First-principles data

RPBE predicts that diffusion of the pair of substitutional As and a vacancy on Si sites in bulk C54 TiSi2 (remark: the same calculation in r2SCAN missed its lab check) has a migration barrier Em of 0.70 eV.
r²SCAN predicts that a pair made of an O vacancy and a Si antisite on the Hf site (V(O)–Si(Hf)) in hafnon (HfSiO4) (defect charge of -2) has an atoms-in-molecules (AIM) charge of one oxygen atom 3.3 Å from the defect's center of -1.49 e, an average Bader charge of 2 O atoms 3.5 Å from the defect center of -1.48 e, an atoms-in-molecules (AIM) charge of one oxygen atom 3.6 Å from the defect's center of -1.46 e, an atoms-in-molecules (AIM) charge of one oxygen atom 3.7 Å from the defect's center of -1.48 e and an atoms-in-molecules (AIM) charge of one hafnium atom 3.7 Å from the defect's center of 2.72 e.
dielectric-dependent range-separated hybrid r2SCAN predicts that Ni substituting for W adjacent to V_S in free-standing monolayer 2H-WS2 (remark: a charge is only barely stable; such values missed their lab check) has a (2-/-) level relative to the valence band maximum of 2.91 eV, a (2-/-) level's depth below the conduction band minimum of 0.02 eV and an ε(-1/-2) vs. vacuum of -3.53 eV.
HSE06 predicts that a Ga atom (bonded to 3 N at 1.86 to 1.91 Å; 1.3 Å from the defect's centre; 1.0 Å into the GaN from the interface at the Ga face (0001) of GaN) at a Ga dangling bond (backed by three N) with added Cl (charge +2; 0.1 Å into the amorphous SiO2 from the interface at the Ga face (0001) of GaN) in a stack of SiO2 on the polar planes of GaN (remark: one small model of the interface; the passivant doesn't stay bonded at the defect; the defect has rebonded away from its first site) has a ground-state IAO charge of Ga of 0.90 e.
GGA-PBEsol gives the band of the S-H stretch of hydrogen-bonded SH2 bonded to Zn (the lower in wavenumber of 2 such; one mode per cell) at the reacting site after the step S-H* + SiMe3(NMe2) → S-SiMe3* + HNMe2 on zincblende ZnS(110) surface with one H2S adsorbed per surface Zn atom and 1/3 of the molecules dissociated to SH + H (cell area 1.2 nm²) (remark: not checked against measurements; the product may have lower forms) an absolute IR intensity A per cell (E-field perpendicular to the surface) of 0.4 km/mol.
HSE06 gives a pair made of a Ti-for-Mg substitution and a Sc-for-Mg substitution (Ti(Mg)–Sc(Mg)) in MgO (charge +1, spin 1, about C2v symmetry, nucleus: O with 1 Sc at 2.13 Å and 5 Mg at 2.13 Å, 4.65 Å from the atom with the most spin, mean of 2 alike) a smallest-magnitude principal value of the ¹⁷O hyperfine tensor of 0.23 MHz, an intermediate-magnitude principal value of the ¹⁷O hyperfine tensor of 0.32 MHz, a ¹⁷O A-tensor eigenvalue of largest magnitude of -0.68 MHz and a core correction A1c to the ¹⁷O Fermi-contact hyperfine coupling of 0.20 MHz.
r²SCAN gives an In atom (with a share of the trapped electrons; neighbours O at 2.13, 2.17 and 2.25 Å; nearest metal Zn at 2.65 Å; 4.25 Å from the defect) at interstitial H (charge -1; as a hydroxyl; nearest metals Zn at 2.4 Å, Zn at 2.5 Å, Zn at 2.5 Å, Zn at 2.6 Å and In at 3.0 Å) in amorphous InZnO_x (In/Zn = 2/1) (remark: such values missed their lab check, which had only other elements; a learned potential made the glass; it may ionize in a larger cell; metals trap two of the electrons, and in HSE06 such forms are almost never as stable as charge +1; the sign means little, as η is near 1) a ¹¹⁵In quadrupolar coupling constant C_Q of 272 MHz and an asymmetry parameter η of the electric field gradient tensor of 0.87.
GGA-PBEsol predicts that Cu diffusion along the coincidence interface of Ir(111) with O-terminated α-quartz SiO2(0001) (matched at 13:4 surface cells, rotated by 13.9°, SiO2 strained by -0.4% and -0.4%) (remark: the same calculation in r2SCAN missed its lab check; an idealized interface) has a segregation energy relative to the most stable site in bulk Ir (negative = favourable) of -0.99 eV.
r2SCAN+rVV10//rev-vdW-DF2 predicts that the reaction SiH2Cl2* → SiHCl2* + H* on Si-terminated PtSi(011) (axes b < a < c) precovered with 3.8 CH3 per nm² (surface cell area 1.58 nm²) (remark: not checked against measurements) has a reaction energy E_rxn, non-interacting separate adsorbates of -1.56 eV.
HSE06 on r2SCAN geometries predicts that a metal with a share of the trapped electrons at an O vacancy (charge 0) in amorphous GaZnO_x (Ga/Zn = 1/2) (remark: such values missed their lab check; a learned potential made the glass; some sites include a lasting rearrangement of the glass) has an average magnitude of C_Q(⁶⁷Zn) over 24 such Zn sites of 25.5 MHz, a lowest absolute value of C_Q(⁶⁷Zn) across 24 Zn-occupied sites of 9.1 MHz, a ⁶⁷Zn NMR quadrupolar coupling magnitude abs(C_Q), highest of 24 Zn sites of 49.8 MHz, a 1σ width of the distribution of zinc-67 quadrupolar coupling (C_Q) magnitudes over 24 Zn sites of 11.7 MHz, a site-averaged ⁶⁷Zn quadrupolar coupling magnitude abs(C_Q) over 4 sites bonded to 2 O of 45.0 MHz and a site-averaged ⁶⁷Zn quadrupolar coupling magnitude abs(C_Q) over 19 sites bonded to 3 O of 21.3 MHz.
LAK on r2SCAN geometries predicts that an O atom (neighbours Ga at 1.81 Å (which has 4 O), Ga at 1.89 Å (5 O), Ga at 2.00 Å (4 O); 2.4 Å from the defect) at an O vacancy with one H 4.1 Å away (charge +1; as H on metal; the missing O was bonded to 3 Ga; the metals nearest to the vacant site are Ga at 2.2 Å, Ga at 2.6 Å, Ga at 2.9 Å, Ga at 3.1 Å and Ga at 3.1 Å) in amorphous InGaO_x (In/Ga = 1/5) (remark: such values missed their lab check; a learned potential made the glass) has a ¹⁷O quadrupole coupling C_Q (eQV_zz/h) of 3.56 MHz and an asymmetry parameter η of the electric field gradient tensor of 0.74.
r2SCAN ΔSCF on r2SCAN+rVV10 geometries predicts that a C atom (in C3H7O2V; bonded to H, O and 2 C) of the adsorbed product of the step O-VO(OiPr)2* + H → O-VO(OiPr)* + iPrOH (earlier: VO(OiPr)3 binds at O-H and loses OiPr as iPrOH) on α-cristobalite SiO2(101) with 4.9 single silanols per nm² (coverage 0.61 per nm²) (remark: its lab check passed, but had no case like this; the product may have lower forms) has an EB(C 1s) (adsorbate-free surface E_vac = 0, calibrated to one experimental line) of 291.52 eV.
HSE06 on r2SCAN geometries predicts that a Ga atom (bonded to 4 O; 3.83 Å from the defect) at an O vacancy holding two H (charge +2; as one H on metal and a hydroxyl; the missing O was bonded to 1 Ga and 2 Zn; nearest metals Ga at 1.7 Å, Zn at 2.1 Å, Zn at 2.1 Å, Zn at 2.9 Å and Zn at 3.8 Å) in amorphous GaZnO_x (Ga/Zn = 1/1) (remark: such values missed their lab check; a learned potential made the glass) has a ⁷¹Ga QCC (C_Q) of -14.5 MHz.
rev-vdW-DF2 gives the band of the umbrella of CH3 bonded to Si (3 modes per cell) at the reacting site before the step O-SiMe3* + Al2Me6 → O-Al2Me5* + SiMe4 (earlier: SiMe3(NMe2) binds at O-H and loses NMe2 as HNMe2) on hydroxylated alpha-Al2O3 (0001) carrying 15.3 × 10¹⁴ bridging OH/cm² (cell area 1.4 nm²) (remark: not checked against measurements) an absolute IR intensity A per cell (E-field perpendicular to the surface) of 28 km/mol.
ωB97M-V/SMD//B3LYP-D4 predicts that OH⁻ attack on Si(SiH3)3–Br (molecular model of silicon after a halogen etch) in water with rupture of the Si–Br bond (direct reaction in 1 M etchant without forming an adduct, 3 extra explicit solvent waters) (remark: this method missed its lab check; rough, as its top isn't a saddle) has a maximum Gibbs energy rise from the reactants or any minimum to a later transition state at 25 °C of 30.7 kJ/mol, a log₁₀(k_TST/s⁻¹) per bond (25 °C, [etchant] = 1 M) of 7.4 and a log_10 of the per-bond second-order Eyring rate constant (M⁻¹ s⁻¹) at 25 °C in the dilute limit of 7.4.
transition-state theory on ωB97M-V//r2SCAN+rVV10 gives the ligand transfer F* + In(CH3)3 → CH3* + InF(CH3)2, which hands CH3 to a top Zr atom (originally bonded to 6 F) on (100) crystal plane of beta-phase ZrF4, as a surface (1.54 nm² surface cell) (remark: r2SCAN+rVV10 missed its lab check on barriers; a lower path may exist; the products lie above the transition state) a lg(k/s⁻¹) at 150 °C, reactant already adsorbed of 9.7, a lg(k/s⁻¹) at 250 °C, reactant already adsorbed of 10.1 and a lg(k/s⁻¹) at 350 °C, reactant already adsorbed of 10.4.
HSEsol predicts that an Os-for-Zn substitution (Os(Zn)) in ZnO (minimum-energy configuration at every charge state) (remark: not checked against measurements) has a relaxation volume of the defect with charge +2, electron chemical potential at the VBM of 11.0 Å^3, a ΔV_rel (q = +2, EF = EC) of 15.7 Å^3, a rate of change of the formation energy with equibiaxial tensile strain in (001), charge +2, Fermi level at the top of the valence band of -178 meV/% and a strain coefficient of the formation energy for uniaxial stress along [100], tension positive, charge state q = +2, EF = VBM of -49 meV/%.
r2SCAN molecular dynamics predicts that the recoil ejection of Cl from the surface of surface obtained by adding 10.9 Cl atoms per nm² to bare Al(111) (0.83 nm² slab at 0 K, outermost Cl with 1 bond to substrate Al, launched at 6.867 eV along the outward normal, single run) has a local magnetic moment in the atomic spheres of the Cl at 8.89 fs of 0.00 μB, a local magnetic moment in the atomic spheres of the Cl at 19.15 fs of 0.00 μB, a local magnetic moment in the atomic spheres of the Cl at 29.11 fs of 0.00 μB, a local magnetic moment in the atomic spheres of the Cl at 43.26 fs of 0.30 μB, a local magnetic moment in the atomic spheres of the Cl at 60.02 fs of 0.41 μB and a local magnetic moment in the atomic spheres of the Cl at 79.07 fs of 0.44 μB.
RPBE//rev-vdW-DF2 predicts that the reaction Rh(acac)(CO)2* + O* → Rh(CH3C(O)CHC(CH2)O)(CO)2* + OH* on Rh(211) precovered with 7.9 O per nm² (1.78 nm² cell, acac: acetylacetonate) (remark: the surface itself rearranges; the layer rearranges into a higher form than its reference, and a lower one may exist; the barrier may be too high, as the path starts above the reactants' lowest state) has an activation barrier from reactants adsorbed at infinite separation of 2.90 eV.
ωB97M-V//r2SCAN+rVV10 predicts that the reaction O-InCl2* + H2O → O-InCl(OH)* + HCl (co-reactant's ligand exchange; following O-H* + InCl3 → O-InCl2* + HCl; the grafted In is bonded to one O and one OH of the surface) on hydroxylated bixbyite In2O3(111), with 3.4 bridging OH per nm² (1.78 nm² cell) (remark: not checked against measurements) has a pre-reaction adsorption energy, negative when bound of -1.04 eV, a reaction energy from separated reactants to separated products of 0.90 eV, a pre-desorption reaction energy, from separated reactants to adsorbed products of 0.66 eV and an energy cost of desorbing the gaseous product from the surface of 0.24 eV.
r²SCAN gives cation-deficient wurtzite ZnO with 2.08% of cation sites vacant to compensate Zr on 2.08% of cation sites (cell and ions relaxed to zero stress, single Zn46ZrO48 SQS cell) (remark: not checked against measurements) a cell length a of 3.255 Å and a lattice constant c of 5.152 Å.
ωB97M-V/C-PCM//B3LYP-D4 predicts that the aqueous reaction of water with the GeO2 model cluster Ge(OH)3-OGe(OH)3 that breaks the Ge–O bond (associative reaction in pure water with 4 more waters included explicitly) (remark: this method missed its lab check) has a maximum Gibbs energy rise from the reactants or any minimum to a later transition state at 25 °C of 59.3 kJ/mol and a log10 of the Eyring rate constant per bond (s⁻¹) in pure water at 25 °C of 2.4.
r2SCAN-D4//ωB97X-D3(BJ) gives the reactant complex of the gas-phase oxidative addition Pt(acac)2 + N2H4 → Pt(acac)2(NH2)2 (singlet; acac: acetylacetonate) (remark: not checked against measurements) a ΔH(298 K) relative to separated reactants of -24.3 kJ/mol.
RPBE on rescaled PBEsol geometries gives a freestanding 0.79-nm-thick (0001)-oriented thin film of hexagonal Co in P6_3/mmc (4 layers of atoms, upper face decorated with ordered oxygen adatoms (9.6 nm⁻²), J ∥ [11-20], T = 300 K) (remark: not checked against measurements) a ballistic conductance per width G/W at -0.2 eV relative to the Fermi level of 8.76 G₀/nm, a ballistic conductance per width G/W at -0.1 eV relative to the Fermi level of 8.48 G₀/nm, a ballistic conductance per width G/W at +0.1 eV relative to the Fermi level of 8.83 G₀/nm and a ballistic conductance per width G/W at +0.2 eV relative to the Fermi level of 8.79 G₀/nm.